Simulation summary

Within DFT-r2SCAN, a N substitutional on B (NB) (next to 4 Ru) in CoRu₃Ca₂B₄ (P4̄m2, no. 115) (1 out of 16) is found to have a unit cell dimension a of 3.864 Å, a unit cell dimension c of 9.826 Å, an avg. dopant–NN distance (4 neighbors) of 2.070 Å and an atomic volume change ΔΩ/Ω_0 of -1.086 %. An In substitutional on Pt (InPt) (site 1 of 2) in Pt₃SnSe₈ (P3̄m1, no. 164) (1 out of 9) was studied in r2SCAN+D3(BJ), where its unit cell dimension a equals 3.768 Å, its unit cell dimension c equals 21.97 Å, its avg. dopant–NN distance (6 neighbors) equals 2.717 Å and its atomic volume change ΔΩ/Ω_0 equals 0.880 %. NbLa₂O₅ (I4/m, no. 87) was studied in DFT-HSE06, where its unit cell dimension a equals 8.964 Å and its unit cell dimension c equals 6.177 Å. Within DFT-r2SCAN, a Bi substitutional on Pt (BiPt) in moncheite (PtTe₂) (1 out of 9) is found to have a unit cell dimension a of 4.070 Å, a unit cell dimension c of 5.688 Å, an avg. dopant–NN distance (6 neighbors) of 3.000 Å and an atomic volume change ΔΩ/Ω_0 of 4.024 %. Within DFT-r2SCAN, a two-dimensional structure of Y₂GeCl₂ is found to have a unit cell dimension a of 4.077 Å and a vertical distance between the top and bottom atoms of 6.351 Å. Within DFT-r2SCAN, a N substitutional on O (NO) in ScKO₂ (P6₃/mmc, no. 194) (1 out of 16) is found to have a unit cell dimension a of 3.225 Å, a unit cell dimension c of 12.20 Å, an avg. dopant–NN distance (3 neighbors) of 2.196 Å and an atomic volume change ΔΩ/Ω_0 of 0.796 %. Co₂Sc₇Se₂ (Imm2, no. 44) was studied in DFT-r2SCAN, where its unit cell dimension a equals 3.569 Å, its b-axis length equals 13.90 Å and its unit cell dimension c equals 8.622 Å. InSbSnS (R3m) was studied in DFT-r2SCAN, where its unit cell dimension a equals 4.798 Å, its unit cell dimension c equals 18.59 Å, its density equals 5.207 g/cc, its mean nearest-neighbor separation equals 2.692 Å and its average nearest-neighbor distance around Sb (CN = 4) equals 2.886 Å. Al₆Ni (R3̄, no. 148) was studied in DFT-r2SCAN, where its unit cell dimension a equals 7.284 Å, its unit cell dimension c equals 6.713 Å, its density equals 3.562 g/cc, its mean nearest-neighbor separation equals 2.662 Å and its average nearest-neighbor distance around Ni (CN = 12) equals 2.726 Å. Within HSE06+D3, SbSe2 (C2/m) is found to have a unit cell dimension a of 16.20 Å, a b-axis length of 4.048 Å, a unit cell dimension c of 12.34 Å, a density of 5.625 g/cc, a mean nearest-neighbor separation of 2.504 Å and a lattice parameter β (conventional cell) of 125.3 degrees. A Fe substitutional on Mn (FeMn) (next to 4 Co and 4 Mn) in Hg2CuTi-type GaCoMn₂ (1 out of 16) was studied in DFT-PBEsol (remark: doubtful), where its unit cell dimension a equals 5.660 Å, its avg. dopant–NN distance (8 neighbors) equals 2.434 Å and its atomic volume change ΔΩ/Ω_0 equals -0.199 %. Cu₄RhNb (F4̄3m, no. 216) was studied in DFT-r2SCAN, where its unit cell dimension a equals 6.727 Å. Within DFT-r2SCAN, an Ag substitutional on Mg (AgMg) (site 1 of 2) in ordered Mg₀.₄Cd₀.₆S (R3m, no. 160) (1 out of 8) is found to have a unit cell dimension a of 4.092 Å, a unit cell dimension c of 50.34 Å, an avg. dopant–NN distance (4 neighbors) of 2.537 Å and an atomic volume change ΔΩ/Ω_0 of 0.217 %. Cu₃Co (C2/m, no. 12) was studied in DFT-r2SCAN, where its unit cell dimension a equals 8.454 Å, its b-axis length equals 2.485 Å, its unit cell dimension c equals 4.415 Å, its density equals 9.065 g/cc, its mean nearest-neighbor separation equals 2.485 Å and its lattice parameter β (conventional cell) equals 99.72 degrees. Zn substituting for Nb (site 2 of 3) in 4H-NbSe2 (P-6m2) (1 in 12) was studied in r2SCAN+D3(BJ), where its unit cell dimension a equals 3.471 Å, its unit cell dimension c equals 25.32 Å, its avg. dopant–NN distance (6 neighbors) equals 2.679 Å and its atomic volume change ΔΩ/Ω_0 equals 0.852 %. Ta2NbW3 (C2/m) was studied in DFT-r2SCAN, where its unit cell dimension a equals 4.560 Å, its b-axis length equals 13.69 Å and its unit cell dimension c equals 6.452 Å. ZrTiPt2Si2 (P-4m2) was studied in DFT-HSE06, where its unit cell dimension a equals 4.222 Å and its unit cell dimension c equals 5.975 Å. Within DFT-r2SCAN, a Si substitutional on P (SiP) (site 1 of 2) in Al₄P₂AsSb (I4̄, no. 82) (1 out of 8) is found to have a unit cell dimension a of 5.681 Å, a unit cell dimension c of 11.52 Å, an avg. dopant–NN distance (4 neighbors) of 2.449 Å and an atomic volume change ΔΩ/Ω_0 of 0.742 %. A Sb substitutional on Si (SbSi) in TaSi₂ (P3₂12, no. 153) (1 out of 18) was studied in DFT-r2SCAN, where its unit cell dimension a equals 4.820 Å, its unit cell dimension c equals 6.608 Å, its avg. dopant–NN distance (14 neighbors) equals 2.923 Å and its atomic volume change ΔΩ/Ω_0 equals 2.412 %. Au substituting for Cu (site 2 of 3) in Ca2MgCu4Ga3 (C222) (1 in 12) was studied in DFT-r2SCAN, where its unit cell dimension a equals 5.919 Å, its b-axis length equals 5.920 Å, its unit cell dimension c equals 10.44 Å, its avg. dopant–NN distance (4 neighbors) equals 2.562 Å and its atomic volume change ΔΩ/Ω_0 equals 1.233 %. Cd₃S₂Te (Imm2, no. 44) was studied in DFT-HSE06, where its unit cell dimension a equals 4.321 Å, its b-axis length equals 12.97 Å, its unit cell dimension c equals 6.088 Å, its density equals 5.149 g/cc, its mean nearest-neighbor separation equals 2.595 Å and its shortest interatomic distance equals 2.553 Å. A Cd substitutional on Tl (CdTl) in In₅TlS₆ (P2₁/m, no. 11) (1 out of 4) was studied in DFT-r2SCAN, where its unit cell dimension a equals 9.043 Å, its b-axis length equals 3.923 Å, its unit cell dimension c equals 17.40 Å, its avg. dopant–NN distance (13 neighbors) equals 3.620 Å and its atomic volume change ΔΩ/Ω_0 equals -0.347 %. Cd₃PbSe₂Te₂ (Cm, no. 8) was studied in DFT-r2SCAN, where its unit cell dimension a equals 16.31 Å, its b-axis length equals 4.480 Å and its unit cell dimension c equals 7.680 Å. Within DFT-r2SCAN, ordered Zr₀.₃₇₅Ti₀.₆₂₅N (R3̄m, no. 166) is found to have a unit cell dimension a of 3.094 Å and a unit cell dimension c of 60.51 Å. GeBi₂Te₄ (R3̄m, no. 166) was studied in r2SCAN+rVV10, where its unit cell dimension a equals 4.333 Å and its unit cell dimension c equals 41.97 Å. Measurements on it find a = 4.323 Å (trigonal). InYSe₂ (R3̄m, no. 166) was studied in DFT-r2SCAN, where its unit cell dimension a equals 4.138 Å, its unit cell dimension c equals 23.16 Å, its density equals 5.248 g/cc, its mean nearest-neighbor separation equals 2.979 Å and its average nearest-neighbor distance around Y (CN = 6) equals 2.877 Å. Within DFT-r2SCAN, a B substitutional on In (BIn) in ZB InAs (1 out of 16) is found to have a unit cell dimension a of 6.022 Å, an avg. dopant–NN distance (4 neighbors) of 2.169 Å and an atomic volume change ΔΩ/Ω_0 of -4.186 %. Sn substituting for Ge in Rb2CdGe (Cmcm) (1 in 8) was studied in DFT-r2SCAN, where its unit cell dimension a equals 11.06 Å, its b-axis length equals 8.408 Å, its unit cell dimension c equals 6.529 Å, its avg. dopant–NN distance (2 neighbors) equals 2.759 Å and its atomic volume change ΔΩ/Ω_0 equals 1.621 %. Within DFT-r2SCAN, a Li substitutional on Mg (LiMg) in CuSc₃Mg₂ (P4/mmm, no. 123) (1 out of 8) is found to have a unit cell dimension a of 3.282 Å, a unit cell dimension c of 11.82 Å, an avg. dopant–NN distance (12 neighbors) of 3.213 Å and an atomic volume change ΔΩ/Ω_0 of -0.729 %. Within DFT-r2SCAN, a Zn substitutional on Ga (ZnGa) (13-fold site) in Ga₄Co₂RuY (R3̄m, no. 166) (1 out of 16) is found to have a unit cell dimension a of 4.053 Å, a unit cell dimension c of 25.83 Å, an avg. dopant–NN distance (13 neighbors) of 2.713 Å and an atomic volume change ΔΩ/Ω_0 of -0.063 %. Within DFT-r2SCAN, Zn₄Cu₇Ni (P1̄, no. 2) is found to have a unit cell dimension a of 4.486 Å, a b-axis length of 5.095 Å and a unit cell dimension c of 6.789 Å. Within DFT-HSE06, N substituting for O (site 6 of 7) in La3TaO7 (P-1) (1 in 28) is found to have a unit cell dimension a of 6.675 Å, a b-axis length of 6.715 Å, a unit cell dimension c of 7.858 Å, an avg. dopant–NN distance (4 neighbors) of 2.421 Å and an atomic volume change ΔΩ/Ω_0 of 0.172 %.